DFT results

Formula & Space group & Case & Theory & Remark & Result \\
\hline
hydrogenated amorphous silicon-carbon alloy (a-SiC:H) with 42 at.% H (model composition Si$_{40}$C$_{44}$H$_{60}$) & - & one Kr atom, diffusion bottleneck in a single cell, its center 1.01 Å from the closest atom of the guest-free glass, closest contact d(Kr–H) = 2.29 Å & r2SCAN on r2SCAN+rVV10 geometries & not checked against measurements; the glass is a bond-switching model & activation energy of permeability (peak of the lowest-barrier path across the glass, gas-phase reference) 3.52 eV; migration barrier from the lowest-energy site to the highest saddle point on the most favorable path through the glass 2.98 eV \\
α-cristobalite SiO$_{2}$(101) with surface densities of 2.4 × 10^14 cm⁻² OSiMe3 and 2.4 × 10^14 cm⁻² OH & - & etch step (*O)Si(CH3)3 + HF(g) → (*O)SiF(CH3)2 + CH4(g) (HF replacing CH3), 1.63 nm² supercell & rev-vdW-DF2//r2SCAN+rVV10 & not checked against measurements; a better way to the gas may need less & product desorption energy 0.16 eV \\
H$_{2}$O$_{2}$(ads) on freestanding ML-WSe$_{2}$ & - & molecular adsorption, coverage 0.66 nm⁻² & r2SCAN+rVV10 & - & q$_{ads}$ (Bader, net) -0.03 e; VL shift upon adsorption 0.43 eV \\
scandium trialuminide (Al$_{3}$Sc) & Pm$\bar{3}$m, No. 221 & palladium diffusing by the vacancy mechanism, substituting for Al, as a complex with a vacant Al site & DFT-r2SCAN & this method missed its lab check & activation energy of diffusion at a fixed vacancy concentration 1.40 eV \\
H-transfer step from adsorbed CH$_{3}$NHCH$_{2}$ to the Ru(10$\bar{1}$1) surface, CH$_{3}$NHCH$_{2}$* → CH$_{3}$NHCH* + H* & - & - & harmonic transition-state theory on RPBE//rev-vdW-DF2 & - & base-10 logarithm of the forward reaction rate constant in s⁻¹ at 200 °C 10.1; base-10 logarithm of the forward reaction rate constant in s⁻¹ at 300 °C 10.6; base-10 logarithm of the forward reaction rate constant in s⁻¹ at 400 °C 11.0; lg(k$_{rev}$/s⁻¹) at 300 °C, site-normalised, unit coverages 7.0 \\
Si & Fd-3m & ordered alloy with As on 1 of 16 Si sites, neutral Si15As cell of symmetry F-43m, in tension along [111], other stresses relaxed & RPBE & - & true tensile stress σ at ε = 15% 14.6 GPa; true tensile stress σ at ε = 17.5% 14.9 GPa; true tensile stress σ at ε = 20% 14.8 GPa; true tensile stress σ at ε = 22.5% 12.5 GPa \\
abstraction reaction InF$_{3}$ + SiCl$_{3}$ → InF$_{2}$ + SiCl$_{3}$F in the gas phase & - & - & ωB97X-D3(BJ) & - & entropy of reaction at 298 K and 1 bar -6.3 J/(mol K); ΔZPVE from reactants to products 3.4 kJ mol⁻¹ \\
diamond-cubic germanium & Fd$\bar{3}$m, No. 227 & $\mathrm{F_{i}}$–$\mathrm{P_{Ge}}$ pair, at the measured lattice, charge 0, C3v symmetry, atom: the defect's P, with 4 Ge as neighbours & DFT-r2SCAN & the cell may be too small & highest single-atom vibrational wavenumber with all other atoms frozen 307 cm^-1; Einstein wavenumber along the intermediate principal axis (all other atoms fixed) 307 cm^-1; lowest principal Einstein frequency of the atom with the rest of the lattice held fixed 276 cm^-1 \\
CH$_{3}$CH$_{2}$CH$_{2}$CH$_{3}$ adsorbate on the Al/Ir-terminated IrAl(110) facet & - & - & optB88-vdW//rev-vdW-DF2 & the same calculation in rev-vdW-DF2 missed its lab check on binding energies & adsorption free energy in the harmonic approximation at 200 °C and 10 Pa 0.62 eV; adsorption free energy in the harmonic approximation at 300 °C and 10 Pa 0.85 eV; adsorption free energy in the harmonic approximation at 400 °C and 10 Pa 1.07 eV \\
4H-SiC & P63mc & As on Si's site next to N on C's site, 4H polytype, charge +1, spin 1/2, on the hexagonal site of C and the quasi-cubic site of Si, about Cs symmetry, nucleus: Si with 4 C at 1.86 to 1.89 Å, 3.02 Å from the atom with the most spin, mean of 2 alike & PBEsol on HSE06 geometries & - & spin density integrated over the atom's Voronoi cell 0.025 electrons \\
the third transition state in the aqueous cleavage of the Si-Si bond of SiH(SiH3)2-SiH3 (a cluster model of silicon) by water (helped by F⁻) & - & 3 further explicit waters, etchant at 1 mol/L, associative path; at this point: 3 H transfers & B3LYP-D4/C-PCM & - & interatomic distance r(Si-Si) for the bond to the departing group 3.997 Å; imag. freq. (abs. value) 969 cm^-1 \\
In-Ga-Zn oxide (amorphous, 1:3:2 metal atomic ratio) & - & In atom (bonded to 6 O; 3.53 Å from the defect) at interstitial H (charge +1; as a hydroxyl; nearest metals Ga at 2.5 Å, Ga at 2.6 Å, In at 2.9 Å, In at 3.3 Å and Zn at 3.5 Å) & DFT-r2SCAN & such values missed their lab check, which had only other elements; a learned potential made the glass & ¹¹⁵In nuclear quadrupole coupling constant (C_Q) 232 MHz; η (EFG) 0.72 \\
Nb$_{7}$B$_{6}$C$_{3}$ & Cmmm, No. 65 & r²SCAN meta-GGA geometry, axes labelled b, c, a from longest to shortest & DFT-r2SCAN & - & ⟨v$_{F}$⟩ 5.24 ×10⁵ m/s \\
O vacancy near the SiO$_{2}$/Si$_{0.5}$Ge$_{0.5}$(001) interface, Si$_{0.5}$Ge$_{0.5}$ coherently strained to Si & - & 0.9 Å into the Si0.5Ge0.5 from interface 1, total charge 0, reaction: Si-Si + H2 → Si-H + H-Si & DFT-HSE06 & one path at one site in one model; not checked against measurements & reverse activation energy 2.08 eV \\
Si$_{36}$F$_{8}$O$_{68}$ model of FSG (SiOF) containing 7 atom % F & - & one He atom, energetically preferred site in one glass model, centered 3.12 Å from the nearest atom of the unperturbed network, closest approach He–O at 3.14 Å & r2SCAN+rVV10 & not checked against measurements; the glass is a bond-switching model & incorporation energy E$_{inc}$ (free-gas reference, negative means bound) -0.04 eV; zero-point energy (ZPE) contribution to the energy of solution 0.01 eV \\
amorphous InGaZnO4 (cooled at 270 K/ps) & - & O atom (bonded to 2 In and 1 Ga; 2.79 Å from the defect) at an O vacancy (charge 0; the missing O was bonded to 1 In and 2 Ga; nearest metals Ga at 1.4 Å, Ga at 1.5 Å, In at 2.3 Å, In at 3.3 Å and In at 3.7 Å) & HSE06 on r2SCAN geometries & such values missed their lab check; a learned potential made the glass; includes a lasting rearrangement of the glass & ¹⁷O quadrupole coupling C_Q (eQV_zz/h) 3.65 MHz \\